Simulation summary

r2SCAN+rVV10 predicts that a free-standing rutile (P42/mnm) TiO2(100) slab with 2 cation layers (bare surfaces) (remark: not checked against measurements; the film left that phase as it relaxed, and what it became depends on the search; these methods wrongly put other TiO2 phases below rutile) has a relative energy E_rel (bulk P42/mnm rutile = 0) of 864.2 meV per cation.